indium zinc oxide (amorphous, 2 In per 1 Zn), In atom (bonded to 5 O; to 4 O without the defect; 3.36 Å from the defect) at an O vacancy with one H 4.4 Å away (charge -1; as H on metal; the missing O was bonded to 2 In and 2 Zn; the metals nearest to the vacant site are In at 1.8 Å, In at 2.0 Å, Zn at 2.2 Å, Zn at 3.2 Å and In at 3.5 Å) by HSE06 on r2SCAN geometries (remark: such values missed their lab check, which had only other elements; a learned potential made the glass; the structure isn't a minimum in HSE06; it may ionize in a larger cell; metals trap two of the electrons, and in HSE06 such forms are almost never as stable as charge +1) → ¹¹⁵In quadrupolar coupling constant C_Q -260 MHz